elementary step SiH2N(CH3)2* + * → SiHN(CH3)2* + H* on W(110) | optB88-vdW//rev-vdW-DF2 (remark: the same calculation in rev-vdW-DF2 missed its lab check) | activation barrier from the adsorbed reactant: 0.19 eV
an SnS-type monolayer of GeSe, at -2% strain along the zigzag axis with the other axis held, relaxed from a polar start | r2SCAN+rVV10 (remark: not checked against measurements; the polarization's branch is taken from another method) | in-plane 2D polarization: 515 pC/m | effective charge of a metal atom over its polar displacement: 4.8 e
ZnSe in F-43m, antiphase boundary on (110), after sliding sideways from the ideal structure, under 3% tensile strain along the plane's normal, counting the work against that constant stress, repeated every 31 Å | DFT (r2SCAN) (remark: not checked against measurements) | calculated band gap narrowing: 1.002 eV | valence band edge relative to the perfect crystal's: 0.605 eV | conduction band edge relative to the perfect crystal's: -0.397 eV
reaction Si(CH3)(OCH(CH2N(CH3)2)(CH3))* → dmap* + SiCH3* on Ni(111), dmap: 1-dimethylamino-2-propoxide | harmonic transition-state theory on RPBE//rev-vdW-DF2 | log10 of the forward rate constant in s⁻¹ (200 °C): 2.4 | log10 of the forward rate constant in s⁻¹ (300 °C): 4.3 | log10 of the forward rate constant in s⁻¹ (400 °C): 5.6 | log10 of the backward rate constant in s⁻¹ (300 °C, per site at unit coverages): 4.9
low-density non-crystalline InGaZnO4 (mass density 5.24 g/cm³), O atom (bonded to 2 In and 2 Zn; 3.11 Å from the defect) at interstitial H (charge +1; as a hydroxyl; nearest metals In at 2.6 Å, Zn at 2.6 Å, Ga at 2.7 Å, In at 2.8 Å and Zn at 2.8 Å) | HSE06 on r2SCAN geometries (remark: such values missed their lab check; a learned potential made the glass) | quadrupole coupling C_Q of ¹⁷O: -3.88 MHz
MoH2F2⁻(g) → MoH2F(g) + F⁻(g) | ωB97M-V//ωB97X-D3(BJ) (remark: not checked against measurements; a ground state's spin is unsure) | dissociation energy at 0 K: 3.44 eV
amorphous indium gallium zinc oxide with an atomic ratio of In:Ga:Zn = 3:1:2, O atom (of those within 4 Å) whose 1s level changes most at an O vacancy (charge +2) | r2SCAN ΔSCF (remark: not checked against measurements; a learned potential made the glass; some sites include a lasting rearrangement of the glass) | scatter (1σ) of the core-level O 1s binding-energy shift (over 21 sites): 0.41 eV
amorphous indium gallium zinc oxide with an atomic ratio of In:Ga:Zn = 2:1:2, O atom (bonded to 2 In, 1 Ga and 1 Zn; 3.23 Å from the defect) at interstitial H (charge +1; as a hydroxyl; nearest metals In at 2.5 Å, Zn at 2.7 Å, In at 2.8 Å, Ga at 2.9 Å and In at 3.1 Å) | HSE06 on r2SCAN geometries (remark: such values missed their lab check; a learned potential made the glass) | quadrupole coupling C_Q of ¹⁷O: -2.33 MHz